When a Tc substitutional on In in bixbyite indium(III) oxide [Ia-3] (charge +2, spin 1, on the In site with 6 O at a mean 2.19 Å, about C2 symmetry, nucleus: In with 6 O at 2.10 to 2.37 Å, 3.41 Å from the atom with the most spin, mean of 2 alike) is calculated with HSE06 (remark: the isotropic part lacks core polarization), the principal ¹¹⁵In hyperfine coupling constant of smallest magnitude is 38.5 MHz, the indium-115 hyperfine tensor eigenvalue with the second-largest absolute value is 38.8 MHz and the ¹¹⁵In HFC tensor principal value of greatest magnitude is 43.1 MHz.